Calculated properties

r²SCAN gives CoRhAl3 (P3m1) a K_0 of 155 GPa. GGA-PBEsol gives SrGaSiH (P3m1) a K_0 of 56 GPa.